First-principles data

the RPA on formation and cohesion (on r²SCAN's orbitals) run on Pt₄CaGe₂ (#136) finished: cohesive energy E_coh from ACFDT-RPA = 5.18 eV per atom, compound formation energy from RPA total energies = -0.67 eV per atom